{"compound": "monoclinic ScGaO3", "space_group": "Cm", "system": "(010) biaxial strain, ε = -1.6%", "method": "DFT (r2SCAN)", "lattice constant a [Å]": 11.64, "lattice constant b [Å]": 3.122, "lattice constant c [Å]": 6.306, "density [g/cm³]": 4.922, "mean distance to the nearest neighbour [Å]": 1.928, "shortest distance from Ga to its first shell of neighbours [Å]": 1.857}